First-principles data

PBEsol run on cubic Ta in Im-3m, Cr solute substituting for Ta at the 71° mixed dislocation with Burgers vector 1/2⟨111⟩, b = 1/2⟨111⟩, line direction ⟨111⟩, slip plane (110), defect spacing of 8.5 Å along the line (remark: the same calculation in r2SCAN missed its lab check) finished: binding energy to the dislocation (positive = attractive) = 0.70 eV
B3LYP-D4/C-PCM with no outer waters run on aqueous [Ru(C2H3O2)2(H2O)4], octahedral, singlet, ligand bound by 2 carboxyl O; ligand, in any protonation state: acetate finished: maximum harmonic frequency ω_max = 3809 cm-1
r2SCAN+rVV10 run on 2L MoSSe (SeMoS–SMoSe, AbA BcB stacking), P = 1 GPa along the layer normal, ABC notation starting at the bottom, uppercase for anion sites (remark: not checked against measurements) finished: interlayer distance between facing atomic planes = 2.952 angstrom, electrostatic potential step Δφ across the slab (vacuum above minus below) = -81.7 mV, wavenumber of the rigid-layer shear mode = 22.2 cm-1, interlayer breathing mode frequency in the rigid-layer approximation = 38.8 cm-1, valence band splitting at the K point (top two bands) = 85 meV, average electrostatic potential at the top-layer atoms relative to the bottom-layer atoms = -80.0 mV
harmonic transition-state theory on r2SCAN+rVV10//rev-vdW-DF2 run on surface reaction SiH2I2_ad → SiHI2_ad + H_ad on Si-terminated WSi2(112) (tetragonal phase) in the presence of 6.4 coadsorbed Br per nm², cell cross-section 1.24 nm^2 (remark: the same calculation in rev-vdW-DF2 missed its lab check on clean surfaces' barriers; the layer has a lower arrangement that the search missed; the surface itself rearranges; the layer rearranges into a higher form than its reference, and a lower one may exist) finished: log10 γ (reaction probability per gas-phase collision with the surface, no blocking by the layer, 300 °C) = -15.9
PBEsol ΔSCF on r2SCAN+rVV10 geometries run on hydroxylated anatase TiO2(001), with 4.7 terminal OH per nm², C atom (in C6H18N3O3Ti; bonded to 3 H and N; one of 5 alike) of the adsorbed product of the step O-Ti(NMe2)3* + O3 → O-Ti(NMe2)2(NMeCH2-OOOH)* (earlier: Ti(NMe2)4 binds at O-H and loses NMe2 as HNMe2), coverage 0.78 per nm² (remark: its lab check passed, but had no case like this; the real surface's full reconstruction is left out; the product may have lower forms) finished: E_B(C 1s) (adsorbate-free surface E_vac = 0, calibrated to one experimental line) = 290.92 eV
r2SCAN+rVV10 run on clean Ir(111) surface, loss peak (mostly the symmetric C-H stretch of CH3 bonded to Al and Ir) in the infrared difference spectrum (after less before, reacting groups only, field normal to the surface, 20 cm-1 line width) of the step Cl* + AlMe2* → AlMe2Cl (earlier: AlMe2Cl monomer dissociates at its bond to Cl), supercell cross-section 1.0 nm² (remark: not checked against measurements; the product may have lower forms) finished: I_IR lost per cell (one line of equal height) = 5.1 km/mol
PBEsol on HSE06 geometries run on wurtzite AlN in P63mc, zinc-hydrogen pair (Zn_Al–H_i), charge -1, spin 1/2, about Cs symmetry, nucleus: Zn with 4 N at 2.01 to 2.04 Å, part of the defect, 2.37 Å from the atom with the most spin (remark: this charge is never the stable one; the isotropic part lacks core polarization) finished: isotropic part of the zinc-67 hyperfine coupling = 5.01 MHz, axial component (A∥ − A_iso)/2 of the ⁶⁷Zn hyperfine tensor = 0.38 MHz
PW6B95-D3(BJ)//ωB97X-D3(BJ) run on the gas-phase ligand exchange AlH(CH3)2 + SiH4 → AlH2(CH3) + SiH3CH3 (remark: not checked against measurements) finished: ΔH_r(T = 298 K) = 4.0 kJ mol⁻¹